First-principles data

With r²SCAN+rVV10, we obtain for N2O adsorbed on the clean m-ZrO2(-111) surface (molecularly adsorbed at 0.75 per nm²) a surface preparation energy (distortion to the adsorption geometry) of 0.03 eV, an energy cost of distorting the adsorbate from its free geometry to its adsorbed geometry of 0.01 eV, an interaction energy between the distorted adsorbate and distorted surface of -0.58 eV, a nonlocal dispersion component of E_ads of -0.17 eV, a change in zero-point vibrational energy on adsorption of 0.03 eV and a top harmonic vibrational wavenumber of the adsorbate of 2366 cm⁻¹.
Calculations on CF2 on AlN(0001) where each top Al atom carries either NH2 (three in four) or NH3 (one in four) (molecularly adsorbed at 1.00 per nm²) with r²SCAN+rVV10 (remark: the slab has an unscreened polarization field; at best metastable, as a reacted form is lower in r2SCAN+rVV10) yield a surface preparation energy (distortion to the adsorption geometry) of 0.09 eV, an energy cost of distorting the adsorbate from its free geometry to its adsorbed geometry of 0.01 eV, an interaction energy between the distorted adsorbate and distorted surface of -0.40 eV, a nonlocal dispersion component of E_ads of -0.14 eV, a change in zero-point vibrational energy on adsorption of 0.03 eV and a top harmonic vibrational wavenumber of the adsorbate of 1145 cm⁻¹.
Calculations on SiH4 on amorphous SiO2 with 2.1 trimethylsiloxy (OSiMe3) and 2.1 OH groups per nm² (molecularly adsorbed at 0.69 per nm²) with r²SCAN+rVV10 (remark: distant slab atoms move, so it may depend on the cell's size; one small patch, and a learned potential made the glass; the surface is metastable, as it has a lower form) yield a surface preparation energy (distortion to the adsorption geometry) of 0.09 eV, an energy cost of distorting the adsorbate from its free geometry to its adsorbed geometry of 0.01 eV, an interaction energy between the distorted adsorbate and distorted surface of -0.41 eV, a nonlocal dispersion component of E_ads of -0.21 eV, a change in zero-point vibrational energy on adsorption of 0.06 eV and a top harmonic vibrational wavenumber of the adsorbate of 2253 cm⁻¹.
With r²SCAN+rVV10, we obtain for AlMe2Cl adsorbed on TiN(111), with a full layer of O in the places of the next N, and H on one O in three (molecularly adsorbed at 1.08 per nm²) (remark: an idealized termination) a surface preparation energy (distortion to the adsorption geometry) of 0.38 eV, an energy cost of distorting the adsorbate from its free geometry to its adsorbed geometry of 0.86 eV, an interaction energy between the distorted adsorbate and distorted surface of -3.21 eV and a nonlocal dispersion component of E_ads of -0.42 eV.
Calculations on HfCp2Me2 adsorbed on hydroxylated monoclinic HfO2(-111), with 2.3 terminal OH and 2.3 bridging OH per nm² (molecularly adsorbed at 0.76 per nm²) with r²SCAN+rVV10 yield a surface preparation energy (distortion to the adsorption geometry) of 0.20 eV, an energy cost of distorting the adsorbate from its free geometry to its adsorbed geometry of 0.18 eV, an interaction energy between the distorted adsorbate and distorted surface of -1.60 eV and a nonlocal dispersion component of E_ads of -0.64 eV.
Calculations on atomic Cl adsorbed on fluorinated anatase TiO2(101), with 5.2 terminal F and 5.2 bridging F per nm² (coverage 0.86 per nm²) with r²SCAN+rVV10 yield a surface preparation energy (distortion to the adsorption geometry) of 0.01 eV, an interaction energy between the distorted adsorbate and distorted surface of -0.19 eV, a nonlocal dispersion component of E_ads of -0.10 eV and a change in zero-point vibrational energy on adsorption of 0.01 eV.
Calculations on Sn(NMe2)4 adsorbed on fluorinated wurtzite ZnO(10-10), with 11.9 F per nm² (molecularly adsorbed at 0.75 per nm²) with r²SCAN+rVV10 (remark: the surface is metastable, as it has a lower form; a bond of the surface opens) yield a surface preparation energy (distortion to the adsorption geometry) of 1.69 eV, an energy cost of distorting the adsorbate from its free geometry to its adsorbed geometry of 0.70 eV, an interaction energy between the distorted adsorbate and distorted surface of -5.09 eV and a nonlocal dispersion component of E_ads of -0.81 eV.
With r²SCAN+rVV10, we obtain for SiH2Cl2(ads) on a-Al2O3, OH site density 7.2 /nm² (molecularly adsorbed at 0.90 per nm²) (remark: one small patch, and a learned potential made the glass; the surface is metastable, as it has a lower form; a bond of the surface opens) a surface preparation energy (distortion to the adsorption geometry) of 0.53 eV, an energy cost of distorting the adsorbate from its free geometry to its adsorbed geometry of 1.29 eV, an interaction energy between the distorted adsorbate and distorted surface of -2.94 eV, a nonlocal dispersion component of E_ads of -0.34 eV, a change in zero-point vibrational energy on adsorption of 0.05 eV and a top harmonic vibrational wavenumber of the adsorbate of 2271 cm⁻¹.